| crystal | space group | theory | energy separation between the two highest valence bands [eV] |
|---|---|---|---|
| Th(CO3)2 | C2/c | r2SCAN meta-GGA | 0.00 |
| In2Sr5P6 | Pbam, #55 | r2SCAN+rVV10 | 0.00 |
| ZrAg2SrF8 | Pmmm, #47 | r2SCAN meta-GGA | 0.18 |
| LaCaON | R3m, #160 | r2SCAN meta-GGA | 0.00 |
| CdZnSe2 | Pmn21 | r2SCAN+rVV10 | 0.06 |
| AgIrNa2H6 | P-3m1, #164 | r2SCAN meta-GGA | 0.00 |
| potassium persulfate | P-1, #2 | r2SCAN meta-GGA | 0.04 |
| C20H40N4P2 | P-1, #2 | r2SCAN+rVV10 | 0.73 |
| C6H6BFO2 | P21/c, #14 | r2SCAN+rVV10 | 0.00 |
| HfSbH | P-6m2, #187 | r2SCAN meta-GGA | 0.29 |
| Sr4HfO6 | R-3c | r2SCAN meta-GGA | 0.00 |
| Ag2CdSBr2 | Cmc21 | r2SCAN+rVV10 | 0.14 |
| BaNd2In2O7 | P42/mnm | r2SCAN meta-GGA | 0.00 |
| ordered Sr0.5Ca0.5Zr4P6O24 | P-1, #2 | r2SCAN meta-GGA | 0.00 |
| NpAcSrN4 | I4mm, #107 | r2SCAN meta-GGA | 0.00 |
| lithium orthotellurate | R-3, #148 | r2SCAN meta-GGA | 0.03 |